Computed values

W4GeSi7 (P4mm) by HSE06 -> density of states N(E) averaged over approximately E_F ± 0.4 eV 0.076 states/eV per atom